First-principles data

According to WC, L11 NiCu in R-3m has a calculated energy band gap of 0.00 eV. According to DFT-PBEsol, the (001) surface of TiGeSi in C2/c (8.7 Å film) has a calculated energy band gap of 0.00 eV. According to WC, Ca6Ag6SbAsP4 in P-6 has a calculated energy band gap of 0.00 eV. According to HSE06@PBE, BeCd2SSe2 in Imm2 has a calculated energy band gap of 1.92 eV. At the HSE03 level, a freestanding sheet of Sb2SSeTe in R3m (3-layer-thick film) shows a calculated energy band gap of 0.55 eV. At the DFT (LDA) level, a freestanding sheet of MgZnCl4 in P2/m (1 monolayer) shows a calculated energy band gap of 4.34 eV. In the lab, bulk Al2O3 (hR10, R-3c) shows a band gap of 8.7 eV (ceramic, >99% purity). At the PBE0@PBE level, a (11-20)-oriented surface of Al2O3 in R3m (10.6 Å thick layer) shows a calculated energy band gap of 5.93 eV. When bulk GaAs0.5Sb0.5 (alloy, F-43m) is measured, the band gap is 0.81 eV. At the DFT-PBEsol level, a (11-20)-oriented surface of CuPt-type Ga2AsSb (8.3 Å thick layer) shows a calculated energy band gap of 0.74 eV.